Relaxed structures from a DFT study of Mg on Ag's site at the coherent twin boundary on (111) in Ag (Fm-3m)

They can include metastable forms, forms that only their symmetry keeps from distorting, and reference structures, such as a clean host or a free molecule. Many lattices were held, and may come from another functional. Learned potentials proposed many of the starting structures, and made any amorphous part.

A periodic cell with the fault and a point defect at one site (167 Ag and 1 Mg atoms), relaxed in r2SCAN:
168
Lattice="8.7106 -5.0291 0 0 10.0582 0 0 0 33.2291" pbc="T T T"
Ag 5.805 -3.352 2.351
Ag 1.451 -0.838 2.352
Ag 4.354 -0.837 2.353
Ag 7.259 -0.839 2.353
Ag 0 1.676 2.352
Ag 2.905 1.677 2.351
Ag 5.808 1.677 2.353
Ag 1.452 4.19 2.353
Ag 4.356 4.192 2.353
Ag 7.259 4.191 2.352
Ag 0 6.704 2.351
Ag 2.902 6.706 2.353
Ag 7.26 -4.191 4.728
Ag 2.901 -1.675 4.727
Ag 5.805 -1.676 4.725
Ag 1.451 0.838 4.728
Ag 4.357 0.84 4.725
Ag 7.26 0.836 4.725
Ag 0 3.35 4.727
Ag 2.906 3.353 4.725
Ag 5.81 3.354 4.727
Ag 1.451 5.865 4.725
Ag 4.354 5.869 4.725
Ag 0 8.383 4.728
Ag 4.355 -2.514 7.103
Ag 7.259 -2.517 7.103
Mg 0 0 7.103
Ag 2.901 0.002 7.103
Ag 5.807 0 7.103
Ag 1.452 2.512 7.103
Ag 4.356 2.515 7.103
Ag 7.261 2.516 7.103
Ag 0 5.028 7.103
Ag 2.904 5.029 7.103
Ag 5.809 5.031 7.103
Ag 1.449 7.545 7.103
Ag 7.26 -4.191 9.477
Ag 2.901 -1.675 9.478
Ag 5.805 -1.676 9.48
Ag 1.451 0.838 9.477
Ag 4.357 0.84 9.48
Ag 7.26 0.836 9.48
Ag 0 3.35 9.478
Ag 2.906 3.353 9.48
Ag 5.81 3.354 9.478
Ag 1.451 5.865 9.48
Ag 4.354 5.869 9.48
Ag 0 8.383 9.477
Ag 5.805 -3.352 11.854
Ag 1.451 -0.838 11.853
Ag 4.354 -0.837 11.852
Ag 7.259 -0.839 11.852
Ag 0 1.676 11.853
Ag 2.905 1.677 11.854
Ag 5.808 1.677 11.852
Ag 1.452 4.19 11.852
Ag 4.356 4.192 11.852
Ag 7.259 4.191 11.853
Ag 0 6.704 11.854
Ag 2.902 6.706 11.852
Ag 4.355 -2.514 14.226
Ag 7.259 -2.515 14.225
Ag 0 0 14.225
Ag 2.904 0 14.225
Ag 5.807 0 14.225
Ag 1.452 2.514 14.225
Ag 4.356 2.515 14.226
Ag 7.259 2.514 14.225
Ag 0 5.028 14.226
Ag 2.904 5.029 14.225
Ag 5.807 5.029 14.225
Ag 1.452 7.544 14.225
Ag 7.259 -4.191 16.597
Ag 2.903 -1.676 16.597
Ag 5.807 -1.676 16.597
Ag 1.452 0.838 16.597
Ag 4.355 0.838 16.597
Ag 7.259 0.838 16.597
Ag 0 3.353 16.597
Ag 2.903 3.353 16.597
Ag 5.807 3.353 16.597
Ag 1.452 5.867 16.597
Ag 4.355 5.867 16.597
Ag 0 8.382 16.597
Ag 5.807 -3.353 18.969
Ag 1.452 -0.838 18.969
Ag 4.355 -0.838 18.969
Ag 7.259 -0.838 18.969
Ag 0 1.676 18.969
Ag 2.904 1.676 18.969
Ag 5.807 1.676 18.969
Ag 1.452 4.191 18.969
Ag 4.355 4.191 18.969
Ag 7.259 4.191 18.969
Ag 0 6.705 18.969
Ag 2.904 6.705 18.969
Ag 4.355 -2.515 21.341
Ag 7.259 -2.514 21.341
Ag 0 0 21.341
Ag 2.904 0 21.341
Ag 5.807 0 21.341
Ag 1.452 2.515 21.341
Ag 4.355 2.515 21.341
Ag 7.259 2.514 21.341
Ag 0 5.029 21.341
Ag 2.904 5.029 21.341
Ag 5.807 5.029 21.341
Ag 1.452 7.544 21.341
Ag 7.259 -4.191 23.717
Ag 2.903 -1.676 23.717
Ag 5.807 -1.676 23.717
Ag 1.452 0.838 23.717
Ag 4.355 0.838 23.717
Ag 7.259 0.838 23.717
Ag 0 3.353 23.717
Ag 2.903 3.353 23.717
Ag 5.807 3.353 23.717
Ag 1.452 5.867 23.717
Ag 4.355 5.867 23.717
Ag 0 8.382 23.717
Ag 4.355 -2.515 26.093
Ag 7.259 -2.514 26.093
Ag 0 0 26.093
Ag 2.904 0 26.093
Ag 5.807 0 26.093
Ag 1.452 2.515 26.093
Ag 4.355 2.515 26.093
Ag 7.259 2.514 26.093
Ag 0 5.029 26.093
Ag 2.904 5.029 26.093
Ag 5.807 5.029 26.093
Ag 1.452 7.544 26.093
Ag 5.807 -3.353 28.465
Ag 1.452 -0.838 28.465
Ag 4.355 -0.838 28.465
Ag 7.259 -0.838 28.465
Ag 0 1.676 28.465
Ag 2.904 1.676 28.465
Ag 5.807 1.676 28.465
Ag 1.452 4.191 28.465
Ag 4.355 4.191 28.465
Ag 7.259 4.191 28.465
Ag 0 6.705 28.465
Ag 2.904 6.705 28.465
Ag 7.259 -4.191 30.837
Ag 2.903 -1.676 30.837
Ag 5.807 -1.676 30.838
Ag 1.452 0.838 30.837
Ag 4.355 0.838 30.838
Ag 7.259 0.838 30.838
Ag 0 3.353 30.837
Ag 2.903 3.353 30.838
Ag 5.807 3.353 30.837
Ag 1.452 5.867 30.838
Ag 4.355 5.867 30.838
Ag 0 8.382 30.837
Ag 4.355 -2.514 33.209
Ag 7.259 -2.515 33.21
Ag 0 0 33.209
Ag 2.904 0 33.21
Ag 5.807 0 33.21
Ag 1.452 2.514 33.21
Ag 4.356 2.515 33.209
Ag 7.259 2.514 33.21
Ag 0 5.028 33.209
Ag 2.904 5.029 33.21
Ag 5.807 5.029 33.21
Ag 1.452 7.544 33.21

A periodic cell with the fault and a point defect at one site (167 Ag and 1 Mg atoms), relaxed in r2SCAN:
168
Lattice="8.7106 -5.0291 0 0 10.0582 0 0 0 33.2291" pbc="T T T"
Ag 5.805 -3.35 2.352
Ag 1.452 -0.838 2.352
Ag 4.351 -0.836 2.352
Ag 7.255 -0.838 2.352
Ag 0 1.676 2.352
Ag 2.903 1.676 2.352
Ag 5.809 1.679 2.352
Ag 1.452 4.186 2.352
Ag 4.359 4.191 2.352
Ag 7.263 4.193 2.352
Ag 0.001 6.702 2.352
Ag 2.902 6.702 2.352
Ag 7.261 -4.191 4.724
Ag 2.902 -1.675 4.724
Ag 5.807 -1.676 4.725
Mg 1.452 0.838 4.728
Ag 4.353 0.838 4.724
Ag 7.259 0.838 4.725
Ag 0.001 3.351 4.724
Ag 2.903 3.351 4.724
Ag 5.807 3.353 4.725
Ag 1.452 5.867 4.725
Ag 4.355 5.867 4.725
Ag 0.001 8.384 4.724
Ag 4.358 -2.515 7.102
Ag 7.263 -2.517 7.103
Ag 2.905 -0.001 7.103
Ag 5.809 -0.002 7.102
Ag 1.452 2.516 7.103
Ag 4.351 2.512 7.103
Ag 7.256 2.514 7.102
Ag 0.001 5.032 7.102
Ag 2.903 5.032 7.102
Ag 5.805 5.027 7.102
Ag 8.709 5.028 7.103
Ag 1.452 7.549 7.103
Ag 7.258 -4.191 9.482
Ag 2.904 -1.677 9.482
Ag 5.807 -1.676 9.479
Ag 1.452 0.838 9.48
Ag 4.356 0.838 9.482
Ag 7.259 0.838 9.48
Ag -0.001 3.354 9.482
Ag 2.904 3.354 9.482
Ag 5.807 3.353 9.479
Ag 1.452 5.867 9.479
Ag 4.355 5.867 9.48
Ag -0.001 8.381 9.482
Ag 5.806 -3.352 11.853
Ag 1.452 -0.838 11.853
Ag 4.355 -0.838 11.853
Ag 7.258 -0.838 11.853
Ag 0 1.676 11.853
Ag 2.904 1.676 11.853
Ag 5.808 1.677 11.853
Ag 1.452 4.191 11.853
Ag 4.356 4.191 11.853
Ag 7.259 4.191 11.853
Ag 0 6.704 11.853
Ag 2.903 6.704 11.853
Ag 4.355 -2.514 14.226
Ag 7.259 -2.515 14.226
Ag 0 0 14.226
Ag 2.903 0 14.226
Ag 5.807 0 14.226
Ag 1.452 2.514 14.226
Ag 4.355 2.515 14.226
Ag 7.259 2.515 14.226
Ag 0 5.029 14.226
Ag 2.904 5.029 14.226
Ag 5.807 5.029 14.226
Ag 1.452 7.544 14.226
Ag 7.259 -4.191 16.598
Ag 2.904 -1.676 16.598
Ag 5.807 -1.676 16.598
Ag 1.452 0.838 16.598
Ag 4.355 0.838 16.598
Ag 7.259 0.838 16.598
Ag 0 3.353 16.598
Ag 2.904 3.353 16.598
Ag 5.807 3.353 16.598
Ag 1.452 5.867 16.598
Ag 4.355 5.867 16.598
Ag 0 8.382 16.598
Ag 5.807 -3.353 18.97
Ag 1.452 -0.838 18.97
Ag 4.355 -0.838 18.97
Ag 7.259 -0.838 18.97
Ag 0 1.676 18.97
Ag 2.904 1.676 18.97
Ag 5.807 1.676 18.97
Ag 1.452 4.191 18.97
Ag 4.355 4.191 18.97
Ag 7.259 4.191 18.97
Ag 0 6.705 18.97
Ag 2.904 6.705 18.97
Ag 4.355 -2.515 21.341
Ag 7.259 -2.514 21.341
Ag 0 0 21.341
Ag 2.904 0 21.341
Ag 5.807 0 21.341
Ag 1.452 2.515 21.341
Ag 4.355 2.515 21.341
Ag 7.259 2.514 21.341
Ag 0 5.029 21.341
Ag 2.904 5.029 21.341
Ag 5.807 5.029 21.341
Ag 1.452 7.543 21.341
Ag 7.259 -4.191 23.717
Ag 2.904 -1.676 23.717
Ag 5.807 -1.676 23.718
Ag 1.452 0.838 23.716
Ag 4.355 0.838 23.717
Ag 7.259 0.838 23.718
Ag 0 3.353 23.717
Ag 2.904 3.353 23.717
Ag 5.807 3.353 23.718
Ag 1.452 5.867 23.718
Ag 4.355 5.867 23.718
Ag 0 8.382 23.717
Ag 4.355 -2.515 26.093
Ag 7.259 -2.514 26.093
Ag 0 0 26.092
Ag 2.903 0 26.092
Ag 5.807 0 26.093
Ag 1.452 2.514 26.092
Ag 4.356 2.515 26.093
Ag 7.259 2.514 26.093
Ag 0 5.029 26.093
Ag 2.904 5.029 26.093
Ag 5.807 5.029 26.093
Ag 1.452 7.543 26.093
Ag 5.807 -3.353 28.465
Ag 1.452 -0.839 28.463
Ag 4.355 -0.838 28.464
Ag 7.259 -0.838 28.465
Ag 0 1.677 28.463
Ag 2.904 1.677 28.463
Ag 5.807 1.677 28.465
Ag 1.452 4.19 28.464
Ag 4.356 4.191 28.465
Ag 7.259 4.191 28.464
Ag 0 6.705 28.465
Ag 2.904 6.705 28.465
Ag 7.259 -4.19 30.836
Ag 2.903 -1.677 30.836
Ag 5.805 -1.675 30.836
Ag 1.452 0.838 30.833
Ag 4.355 0.839 30.836
Ag 7.259 0.838 30.838
Ag -0.001 3.353 30.836
Ag 2.904 3.353 30.836
Ag 5.809 3.354 30.836
Ag 1.452 5.865 30.836
Ag 4.355 5.867 30.838
Ag 0 8.381 30.836
Ag 4.353 -2.514 33.21
Ag 7.256 -2.513 33.206
Ag 0.001 0.001 33.205
Ag 2.902 0.001 33.205
Ag 5.805 0.002 33.21
Ag 1.452 2.513 33.205
Ag 4.358 2.516 33.206
Ag 7.261 2.515 33.21
Ag 0 5.027 33.21
Ag 2.904 5.027 33.21
Ag 5.809 5.031 33.21
Ag 1.452 7.541 33.206

A periodic cell with the fault and a point defect at one site (167 Ag and 1 Mg atoms), relaxed in r2SCAN:
168
Lattice="8.7106 -5.0291 0 0 10.0582 0 0 0 33.2291" pbc="T T T"
Ag 5.807 -3.353 2.354
Ag 1.453 -0.836 2.354
Ag 4.354 -0.836 2.354
Ag 7.259 -0.838 2.354
Ag 0.003 1.676 2.354
Mg 2.904 1.676 2.354
Ag 5.805 1.676 2.354
Ag 1.453 4.189 2.354
Ag 4.354 4.189 2.354
Ag 7.259 4.191 2.354
Ag 0 6.705 2.354
Ag 2.904 6.705 2.354
Ag 2.904 -1.673 4.726
Ag 5.809 -1.677 4.727
Ag 1.452 0.839 4.726
Ag 4.355 0.839 4.726
Ag 7.26 0.837 4.727
Ag 0.003 3.351 4.726
Ag 2.904 3.352 4.726
Ag 5.804 3.351 4.726
Ag 8.709 3.352 4.727
Ag 1.453 5.869 4.727
Ag 4.355 5.869 4.727
Ag 7.258 5.866 4.727
Ag 4.356 -2.513 7.104
Ag 7.26 -2.515 7.104
Ag 2.904 0.001 7.105
Ag 5.809 -0.001 7.106
Ag 1.453 2.514 7.105
Ag 4.355 2.514 7.105
Ag 7.258 2.514 7.104
Ag 0.001 5.029 7.104
Ag 2.904 5.031 7.106
Ag 5.806 5.029 7.104
Ag 8.709 5.028 7.106
Ag 1.451 7.545 7.104
Ag 7.258 -4.191 9.48
Ag 2.904 -1.676 9.48
Ag 5.807 -1.677 9.48
Ag 1.452 0.838 9.48
Ag 4.356 0.838 9.48
Ag 7.259 0.838 9.48
Ag 0 3.353 9.48
Ag 2.904 3.353 9.48
Ag 5.807 3.353 9.48
Ag 1.451 5.868 9.48
Ag 4.356 5.868 9.48
Ag 0 8.381 9.48
Ag 5.807 -3.353 11.852
Ag 1.452 -0.838 11.852
Ag 4.355 -0.838 11.852
Ag 7.259 -0.838 11.852
Ag 0 1.676 11.852
Ag 2.904 1.676 11.852
Ag 5.807 1.676 11.852
Ag 1.452 4.191 11.852
Ag 4.355 4.191 11.852
Ag 7.259 4.191 11.852
Ag 0 6.705 11.852
Ag 2.904 6.705 11.852
Ag 4.355 -2.515 14.225
Ag 7.259 -2.515 14.225
Ag 0 0 14.225
Ag 2.904 0 14.225
Ag 5.807 0 14.225
Ag 1.452 2.515 14.225
Ag 4.355 2.515 14.225
Ag 7.259 2.515 14.225
Ag 0 5.029 14.225
Ag 2.904 5.029 14.225
Ag 5.807 5.029 14.225
Ag 1.452 7.544 14.225
Ag 7.259 -4.191 16.597
Ag 2.904 -1.676 16.597
Ag 5.807 -1.676 16.597
Ag 1.452 0.838 16.597
Ag 4.355 0.838 16.597
Ag 7.259 0.838 16.597
Ag 0 3.353 16.597
Ag 2.904 3.353 16.597
Ag 5.807 3.353 16.597
Ag 1.452 5.867 16.597
Ag 4.355 5.867 16.597
Ag 0 8.382 16.597
Ag 5.807 -3.353 18.969
Ag 1.452 -0.838 18.969
Ag 4.355 -0.838 18.969
Ag 7.259 -0.838 18.969
Ag 0 1.676 18.969
Ag 2.904 1.676 18.969
Ag 5.807 1.676 18.969
Ag 1.452 4.191 18.969
Ag 4.355 4.191 18.969
Ag 7.259 4.191 18.969
Ag 0 6.705 18.969
Ag 2.904 6.705 18.969
Ag 4.355 -2.515 21.34
Ag 7.259 -2.515 21.34
Ag 0 0 21.34
Ag 2.904 0 21.34
Ag 5.807 0 21.34
Ag 1.452 2.515 21.34
Ag 4.355 2.515 21.34
Ag 7.259 2.515 21.34
Ag 0 5.029 21.34
Ag 2.904 5.029 21.34
Ag 5.807 5.029 21.34
Ag 1.452 7.544 21.34
Ag 7.259 -4.191 23.716
Ag 2.904 -1.676 23.716
Ag 5.807 -1.676 23.716
Ag 1.452 0.838 23.716
Ag 4.355 0.838 23.716
Ag 7.259 0.838 23.716
Ag 0 3.353 23.716
Ag 2.904 3.353 23.716
Ag 5.807 3.353 23.716
Ag 1.452 5.867 23.716
Ag 4.355 5.867 23.716
Ag 0 8.382 23.716
Ag 4.355 -2.514 26.092
Ag 7.259 -2.515 26.092
Ag 0 0 26.092
Ag 2.904 0 26.092
Ag 5.807 0 26.092
Ag 1.452 2.515 26.092
Ag 4.355 2.515 26.092
Ag 7.259 2.515 26.092
Ag 0 5.029 26.092
Ag 2.904 5.029 26.092
Ag 5.807 5.029 26.092
Ag 1.452 7.544 26.092
Ag 5.807 -3.353 28.464
Ag 1.452 -0.838 28.464
Ag 4.355 -0.838 28.464
Ag 7.258 -0.838 28.464
Ag 0 1.676 28.464
Ag 2.904 1.676 28.463
Ag 5.807 1.676 28.464
Ag 1.452 4.191 28.464
Ag 4.355 4.191 28.464
Ag 7.26 4.191 28.464
Ag 0 6.705 28.464
Ag 2.904 6.704 28.464
Ag 7.26 -4.19 30.837
Ag 5.806 -1.676 30.837
Ag 8.709 -1.675 30.835
Ag 1.452 0.839 30.835
Ag 4.355 0.839 30.835
Ag 7.258 0.839 30.837
Ag 2.904 3.352 30.835
Ag 5.809 3.354 30.835
Ag 1.452 5.866 30.837
Ag 4.356 5.866 30.837
Ag 0.001 8.382 30.837
Ag 2.904 8.38 30.835
Ag 7.258 -2.513 33.21
Ag 0.003 0.002 33.21
Ag 2.904 0.001 33.211
Ag 5.804 0.002 33.21
Ag 8.709 0 33.21
Ag 1.453 2.514 33.211
Ag 4.355 2.514 33.211
Ag 7.26 2.516 33.21
Ag 2.904 5.026 33.21
Ag 5.809 5.029 33.21
Ag 1.453 7.542 33.21
Ag 4.355 7.542 33.21

A periodic cell with the fault and a point defect at one site (167 Ag and 1 Mg atoms), relaxed in r2SCAN:
168
Lattice="8.7106 -5.0291 0 0 10.0582 0 0 0 33.2291" pbc="T T T"
Ag 5.81 -3.354 2.355
Ag 1.451 -0.838 2.354
Ag 4.357 -0.84 2.355
Ag 7.26 -0.836 2.355
Ag 0 1.676 2.354
Ag 2.901 1.675 2.355
Ag 5.805 1.676 2.355
Ag 1.451 4.193 2.355
Ag 4.354 4.189 2.355
Ag 7.26 4.191 2.354
Ag 0 6.708 2.355
Ag 2.906 6.705 2.355
Ag 7.259 -4.191 4.729
Ag 2.905 -1.677 4.73
Ag 5.808 -1.677 4.727
Ag 1.451 0.838 4.729
Ag 4.354 0.837 4.727
Ag 7.259 0.839 4.727
Ag 0 3.355 4.73
Ag 2.902 3.352 4.727
Ag 5.805 3.352 4.73
Ag 1.452 5.868 4.727
Ag 4.356 5.866 4.727
Ag 0 8.383 4.729
Ag 4.356 -2.515 7.105
Ag 7.259 -2.514 7.104
Ag 0 0 7.105
Ag 2.904 0 7.104
Ag 5.807 0 7.104
Ag 1.452 2.515 7.104
Ag 4.354 2.514 7.105
Ag 7.259 2.515 7.104
Ag 0 5.03 7.105
Ag 2.904 5.029 7.104
Ag 5.807 5.029 7.104
Ag 1.452 7.544 7.104
Ag 7.259 -4.191 9.48
Ag 2.904 -1.676 9.479
Ag 5.807 -1.676 9.48
Ag 1.452 0.838 9.48
Ag 4.355 0.838 9.48
Ag 7.259 0.838 9.48
Ag 0 3.353 9.479
Ag 2.903 3.353 9.48
Ag 5.807 3.353 9.479
Ag 1.452 5.867 9.48
Ag 4.355 5.867 9.48
Ag 0 8.382 9.48
Ag 5.807 -3.353 11.852
Ag 1.452 -0.838 11.852
Ag 4.355 -0.838 11.852
Ag 7.259 -0.838 11.852
Ag 0 1.676 11.852
Ag 2.904 1.676 11.852
Ag 5.807 1.676 11.852
Ag 1.452 4.191 11.852
Ag 4.355 4.191 11.852
Ag 7.259 4.191 11.852
Ag 0 6.705 11.852
Ag 2.904 6.705 11.852
Ag 4.355 -2.515 14.224
Ag 7.259 -2.515 14.224
Ag 0 0 14.224
Ag 2.904 0 14.224
Ag 5.807 0 14.224
Ag 1.452 2.515 14.224
Ag 4.355 2.515 14.224
Ag 7.259 2.515 14.224
Ag 0 5.029 14.224
Ag 2.904 5.029 14.224
Ag 5.807 5.029 14.224
Ag 1.452 7.544 14.224
Ag 7.259 -4.191 16.596
Ag 2.903 -1.676 16.596
Ag 5.807 -1.676 16.596
Ag 1.452 0.838 16.596
Ag 4.355 0.838 16.596
Ag 7.259 0.838 16.596
Ag 0 3.353 16.596
Ag 2.904 3.353 16.596
Ag 5.807 3.353 16.596
Ag 1.452 5.867 16.596
Ag 4.355 5.867 16.596
Ag 0 8.382 16.596
Ag 5.807 -3.353 18.968
Ag 1.452 -0.838 18.968
Ag 4.355 -0.838 18.968
Ag 7.259 -0.838 18.968
Ag 0 1.676 18.968
Ag 2.904 1.676 18.968
Ag 5.807 1.676 18.968
Ag 1.452 4.191 18.968
Ag 4.355 4.191 18.968
Ag 7.259 4.191 18.968
Ag 0 6.705 18.968
Ag 2.904 6.705 18.968
Ag 4.355 -2.515 21.34
Ag 7.259 -2.515 21.34
Ag 0 0 21.34
Ag 2.904 0 21.34
Ag 5.807 0 21.34
Ag 1.452 2.515 21.34
Ag 4.355 2.515 21.34
Ag 7.259 2.514 21.34
Ag 0 5.029 21.34
Ag 2.904 5.029 21.34
Ag 5.807 5.029 21.34
Ag 1.452 7.544 21.34
Ag 7.259 -4.191 23.716
Ag 2.903 -1.676 23.716
Ag 5.807 -1.676 23.716
Ag 1.452 0.838 23.716
Ag 4.355 0.838 23.716
Ag 7.259 0.838 23.716
Ag 0 3.353 23.716
Ag 2.904 3.353 23.716
Ag 5.807 3.353 23.716
Ag 1.452 5.867 23.716
Ag 4.355 5.867 23.716
Ag 0 8.382 23.716
Ag 4.354 -2.514 26.091
Ag 7.259 -2.515 26.092
Ag 0 0 26.091
Ag 2.904 0 26.092
Ag 5.807 0 26.092
Ag 1.452 2.515 26.092
Ag 4.356 2.515 26.091
Ag 7.259 2.514 26.092
Ag 0 5.028 26.091
Ag 2.904 5.029 26.092
Ag 5.807 5.029 26.092
Ag 1.452 7.543 26.092
Ag 5.805 -3.352 28.462
Ag 1.451 -0.838 28.463
Ag 4.354 -0.837 28.464
Ag 7.259 -0.839 28.464
Ag 0 1.676 28.463
Ag 2.905 1.677 28.462
Ag 5.808 1.677 28.464
Ag 1.452 4.19 28.464
Ag 4.356 4.192 28.464
Ag 7.259 4.191 28.463
Ag 0 6.703 28.462
Ag 2.902 6.706 28.464
Ag 7.26 -4.191 30.838
Ag 2.901 -1.675 30.838
Ag 5.805 -1.676 30.837
Ag 1.451 0.838 30.838
Ag 4.357 0.84 30.837
Ag 7.26 0.836 30.837
Ag 0 3.35 30.838
Ag 2.906 3.353 30.837
Ag 5.81 3.354 30.838
Ag 1.451 5.865 30.837
Ag 4.354 5.869 30.837
Ag 0 8.383 30.838
Ag 4.355 -2.515 33.211
Ag 7.26 -2.517 33.211
Mg 0 0 33.211
Ag 2.901 0 33.211
Ag 5.807 0 33.211
Ag 1.451 2.512 33.211
Ag 4.355 2.515 33.211
Ag 7.26 2.517 33.211
Ag 0 5.029 33.211
Ag 2.904 5.029 33.211
Ag 5.81 5.029 33.211
Ag 1.451 7.546 33.211
